Q: What does DFT-PBEsol give for BrCl5Cs2Os(100) surface [I4mm] (3.6 Å thick layer)?
A: The magnetization M is 0.22 μB per atom.

Task: estimate the BLYP result for Sc4CSe3 [Cmmm].
Answer: mean density of states in a window of roughly ±0.4 eV centred on E_F 0.424 states/eV per atom

Task: estimate the r2SCAN+rVV10 result for a neutral B interstitial in Zn2Al3 [P-3m1] (35-atom cell, Al-rich).
Answer: E_f 0.60 eV

Q: What does DFT-PBEsol give for a (001) film of Sc2GaSn3 (about 8 Å thick (on the ordered crystal's own axes), with Zn for the outermost Sn)?
A: The calculated VBM–CBM gap is 0.00 eV.